Simulation summary

At the PET-MAD-S 1.6 (machine-learned potential) level, Au₂Na in Fd3̄m, #227 (-1.5% biaxial strain in the (001) plane) shows a strain energy per atom of 2.645 meV per atom and an avg. in-plane stress (+ = tension) of -1.440 GPa.
According to rigid-ion Morse (force field), ordered Mg₀.₇₅Zn₀.₂₅O in Cmmm, #65 (+2.4% biaxial strain in the (001) plane, other dimensions held) has a strain energy per atom of 13.12 meV per atom and an avg. in-plane stress (+ = tension) of 8.765 GPa.
At the GFN1-xTB (tight binding) level, Si₃Ge₂Sn in P3m1, #156 (-0.5% uniaxial strain along [0001]) shows a strain energy per atom of 0.225 meV per atom and a uniaxial stress σ (positive in tension) of -0.592 GPa.
According to PET-OMat-S (machine-learned potential), Nb₂Ta₂AsP₃ in C2, #5 (+2% uniaxial strain along [100], other dimensions held) has a strain energy per atom of 8.138 meV per atom and a uniaxial stress σ (positive in tension) of 7.664 GPa.